{"formula": "TiTaSi₄", "sg": "P2/c, No. 13", "case": "Zr_Ti, 16.7% Zr", "xc": "PBEsol", "DOS within ~0.4 eV of EF [states/eV per atom]": 0.274}
{"formula": "(112̄0) ordered AlP₀.₅Sb₀.₅ surface", "sg": "P3m1, No. 156", "case": "8.2 Å film", "xc": "WC", "E_vac − E_VBM [eV]": 5.0}